MgY3Sc3Se8 in R-3m, neutral Se vacancy (6-fold site), 30-atom cell, from the pure elements by HSE06 (remark: doubtful: it includes the strain energy of another functional's geometry) => E_f 4.11 eV
AlGeTe3, neutral Te vacancy defect (v_Te) in a sheet, 40-atom cell, μi = μi(pure element) by r2SCAN => E_f 1.03 eV
trigonal Nb2WMoSe8 (niobium tungsten molybdenum selenide) in P3m1, trigonal, neutral Se vacancy defect (v_Se) (site 4 of 8), 36-atom cell, μi = μi(pure element) by r2SCAN (remark: doubtful: it includes the strain energy of another functional's geometry) => E_f 3.52 eV
trigonal CaZn2P2 (calcium zinc phosphide) in P-3m1, trigonal, neutral Ca antisite on the Zn site (Ca_Zn), 30-atom cell, μi = μi(pure element) by SevenNet-l3i5 (machine-learned potential) => E_f -0.49 eV
tetragonal intermetallic Y2ZnAl in P4/mmm, tetragonal, neutral Y antisite on the Al site (Y_Al), 32-atom cell, μi = μi(pure element) by PBEsol => E_f 2.03 eV
cubic intermetallic HfRhPdSn in F-43m, cubic, neutral Hf vacancy defect (v_Hf), 32-atom cell, μi = μi(pure element) by MACE-MPA-0 (machine-learned potential) => E_f 1.54 eV
monoclinic ScVP2O8 in C2/m, monoclinic, neutral interstitial vanadium, 36-atom cell, μi = μi(pure element) by vdW-DF2 (remark: doubtful: it includes the strain energy of another functional's geometry) => E_f 1.80 eV
tetragonal intermetallic Ca4RhPd3 in P4/mmm, tetragonal, neutral Rh vacancy defect (v_Rh), 32-atom cell, μi = μi(pure element) by PET-OMat-S (machine-learned potential) => E_f 0.13 eV